Calculated properties

compound, symmetry, case, theory, remark, result
Zr3TaSe8, C2/m, "freestanding sheet, 1 ML", r2SCAN+D3(BJ)-ATM, -, average DOS within approximately ±0.2 eV of the Fermi level 0.308 states/eV per atom
ZnGa2O4, Imma, "Mg at the Zn position, 1/4 substitution", HSE, -, ΔE_sub -2.9 eV
TaMoN, P4/nmm, "Ag substituting for Mo, 12.5% Ag", vdW-DF3-opt2, -, average DOS within approximately ±0.4 eV of the Fermi level 0.391 states/eV per atom
InGa5P4As2, Cm, "Cd at the Ga position (site 4 of 5), 1/15 substitution", HSE, -, computed widest DOS gap near the Fermi level E_F 1.520 eV; computed HOMO-LUMO gap 0.000 eV
LaPdPb, P31m, "Sn at the Pb position, 1/9 substitution", GGA-PBEsol, -, average DOS within approximately ±0.4 eV of the Fermi level 0.422 states/eV per atom
(110) HfGe surface, Cmcm, slab thickness = 10.4 Å, MS-PBEl, -, average DOS within approximately ±0.2 eV of the Fermi level 0.541 states/eV per atom
V3Al, P4/mmm, "(110) surface, 4.3 Å film", r²SCAN, -, work function φ 4.8 eV
(11-20) YAgAl4Ge2 surface, R-3m, slab thickness = 4.2 Å, HSE, -, average DOS within approximately ±0.2 eV of the Fermi level 0.414 states/eV per atom
Fr2PtH2, I4/mmm, -, GGA-PBEsol, -, m_e* 0.31 mₑ
SnGe4Se3Te2, P1, "neutral Ge-on-Te antisite defect (3-fold site), relative to the pure elements, supercell of 30 atoms", GGA-PBEsol, -, E_f 1.3 eV
Nb4ZnSnC2, P-6m2, -, r²SCAN, -, average DOS within approximately ±0.2 eV of the Fermi level 0.491 states/eV per atom
6H-PbI2, P3m1, "sheet, 1 layer", MACE-MPA-0+D3(BJ) (machine-learned potential), -, cleavage energy 0.2 J m⁻²
Cd3ZnSTe3, R3m, -, optPBE-vdW, doubtful: it includes the strain energy of another functional's geometry, ΔH_f -0.5 eV atom⁻¹
EuHg, Pm-3m, -, HSE, -, computed band gap E_g 0.0 eV
Cu2InAlS2Se2, C2, -, GGA-PBEsol, -, average volume per atom 21 Å³ per atom
Pd4Cd4Ag, Imm2, -, r²SCAN, -, average volume per atom 17 Å³ per atom